Q: What does r2SCAN give for an H interstitial near where pseudomorphic Al0.25Ga0.75N meets the (0001) face of GaN (2.5 Å into the Al0.25Ga0.75N from interface 1, the Ga face, (0001), of GaN against Al0.25Ga0.75N, bonded to 1 Ga + 1 N at charge +1, bonded to 1 Al + 2 Ga at charge -1, Fermi level at the VBM of GaN, against H2 molecules) (remark: one site in one model; not checked against measurements)?
A: The formation energy of the 0 charge state is 2.92 eV and the formation energy of the -1 charge state is 4.36 eV.